Simulation summary

When stillwellite-type lead borophosphate is calculated with HSE06, the calculated widest gap near the Fermi level is 6.060 eV and the calculated gap between filled and empty levels is 6.060 eV.
We ran r²SCAN on neutral Ga_Sb (next to 3 Al and 1 Ga) in rhombohedral GaAl₃As₂Sb₂ (space group R3m) (32-atom cell, from the pure elements) (remark: doubtful) and found that its formation energy is 1.6 eV.
We ran PBEsol+SOC on rock salt indium arsenide (space group Fm-3m) and found that its density of states within about 0.4 eV of the Fermi level is 0.520 states/eV per atom.
We ran r²SCAN on the (100) surface of K2MnI5 (space group I4mm) (8.3 Å film) and found that its electron affinity is 5.6 eV.
We ran LDA on Cd substituting for Ca (site 3 of 3) in 5H-CaAlSi (space group P-6m2) (1 in 15) and found that its density of states within about 0.4 eV of the Fermi level is 0.343 states/eV per atom.
When a (010)-oriented monoclinic In₂AlF₆ surface (space group C2/m) (7.2 Å film) is calculated with r²SCAN, the calculated band gap is 0.0 eV.
When orthorhombic InGaSSe (space group Pmn2₁) is calculated with PBEsol (remark: without LO-TO splitting), the highest zone-center phonon frequency is 342 cm-1.
We ran r²SCAN on Mn_Ir in tetragonal Ca₂IrInN (space group P4/mmm) (1 in 6) and found that its lattice constant a is 5.110 Å, its lattice constant c is 3.805 Å, its mean distance from the doped site to its 2 nearest neighbours is 1.865 Å and its change in volume per atom is -0.191 %.